DFT results

Compound & Symmetry & Theory & Lattice constant a [Å] & experimental value \\
\hline
Li2Pt3B & P4332 & rVV10 & 6.893 & a = 6.755 Å (filled β-Mn type) \\
HgCr2Se4 & Fd-3m & revTPSS & 10.789 & a = 10.743 Å (spinel) \\